r2SCAN meta-GGA gives tetragonal Zn2HfMg [P4/mmm] a Hf quadrupolar coupling constant C_Q (absolute value) of 879 MHz, a maximum hafnium nuclear quadrupole resonance (NQR) frequency of 188 MHz, an EFG V_zz (Zn) of -0.88 ×10²¹ V/m², a η_Q(Zn) of 0.00, a Zn quadrupolar coupling constant C_Q (absolute value) of 2.58 MHz and a maximum zinc nuclear quadrupole resonance (NQR) frequency of 0.775 MHz.
r2SCAN meta-GGA predicts that K3CaZn2F9 [P-3m1] has a Zn quadrupolar coupling constant C_Q (absolute value) of 0.748 MHz and a maximum zinc nuclear quadrupole resonance (NQR) frequency of 0.224 MHz.
r2SCAN meta-GGA gives tetragonal Al4V2Sc [I4/mmm] a V quadrupolar coupling constant C_Q (absolute value) of 7.62 MHz, a maximum vanadium nuclear quadrupole resonance (NQR) frequency of 1.63 MHz, an EFG V_zz (Al) of -2.50 ×10²¹ V/m², a η_Q(Al) of 0.45, an Al quadrupolar coupling constant C_Q (absolute value) of 8.85 MHz and a maximum aluminum nuclear quadrupole resonance (NQR) frequency of 2.56 MHz.
r2SCAN meta-GGA gives tetragonal AlInCu2Pd2Hf2 [P-4m2] a Cu quadrupolar coupling constant C_Q (absolute value) of 4.91 MHz, a maximum copper nuclear quadrupole resonance (NQR) frequency of 2.65 MHz, an EFG V_zz (In) of 0.87 ×10²¹ V/m², a η_Q(In) of 0.00, an In quadrupolar coupling constant C_Q (absolute value) of 16.2 MHz and a maximum indium nuclear quadrupole resonance (NQR) frequency of 2.69 MHz.
r²SCAN+U gives monoclinic VMnLa2O6 [P21/c] a Mn quadrupolar coupling constant C_Q (absolute value) of 11.6 MHz, a maximum manganese nuclear quadrupole resonance (NQR) frequency of 3.47 MHz, an EFG V_zz (V) of 7.61 ×10²¹ V/m², a η_Q(V) of 0.83, a V quadrupolar coupling constant C_Q (absolute value) of 9.57 MHz and a maximum vanadium nuclear quadrupole resonance (NQR) frequency of 1.90 MHz.
r2SCAN meta-GGA predicts that Ti3NiIr2InAl2 [Amm2] has an In quadrupolar coupling constant C_Q (absolute value) of 171 MHz, a maximum indium nuclear quadrupole resonance (NQR) frequency of 28.2 MHz, an EFG V_zz (Al) of 1.39 ×10²¹ V/m², a η_Q(Al) of 0.38, an Al quadrupolar coupling constant C_Q (absolute value) of 4.93 MHz and a maximum aluminum nuclear quadrupole resonance (NQR) frequency of 1.44 MHz.
r²SCAN+U predicts that tetragonal CrMnMg6O8 [P4/mmm] has a Cr quadrupolar coupling constant C_Q (absolute value) of 17.4 MHz and a maximum chromium nuclear quadrupole resonance (NQR) frequency of 8.71 MHz.
r²SCAN+rVV10 gives monoclinic PuLaNBr3 [C2/m] a N quadrupolar coupling constant C_Q (absolute value) of 1.01 MHz and a maximum nitrogen nuclear quadrupole resonance (NQR) frequency of 0.953 MHz.